Computed values

Calculations on antifluorite Mg2Ge (Fm-3m) with HSE06 yield a net magnetic moment μ of 0.0 μB/atom.
With r2SCAN, we obtain for TlAlW2O8 (P-3m1) (window: 120 400) a frequency of the strongest IR mode between 120 and 400 cm⁻¹ of 345 cm⁻¹, an integrated intensity of the strongest infrared band in the 120–400 cm⁻¹ region of 1073 km/mol per formula unit, a volume-normalized sum of IR mode intensities from 120 to 400 cm⁻¹ of 5.98 km/mol per Å³, an intensity of the strongest IR band in the 120–400 cm⁻¹ region relative to the total IR intensity at all frequencies of 13 % and an ω_max(Γ) without LO-TO splitting of 1046 cm⁻¹.
With r2SCAN, we obtain for FeIr7 (Fm-3m) a net magnetic moment μ of 0.0 μB/atom.
With r2SCAN+rVV10, we obtain for KCuTe2 (P4/nmm, tetragonal) an energy width ΔE of the transparent range above the lowest plasmon resonance of 0.47 eV, a hyperbolic window width ΔE of 2.37 eV, a C*ab of 26, a lightness index L* of 75, an a* (CIE 1976 L*a*b*) of -5 and a b* of 25.
With PBE, we obtain for LaRhBi (F-43m, cubic) an E_form of -0.7 eV atom⁻¹.
With r2SCAN, we obtain for Al(SeO3)F (P3) an E_form of -2.1 eV atom⁻¹.
Calculations on Ti2O3(C2O4) (P-1, triclinic) with r2SCAN+rVV10 yield a wavenumber of the softest optical phonon of 131 cm⁻¹, a wavenumber of the highest vibrational mode at the Brillouin zone center with TO–LO splitting of 1683 cm⁻¹, a summed width of the hyperbolic frequency windows of 860 cm⁻¹ and an ω_min of the polar optical modes of 131 cm⁻¹.
With HSE06, we obtain for Tb6MgO6Cl8 (P-3m1) (remark: 4f levels left out) a computed lowest direct bandgap of 6.22 eV.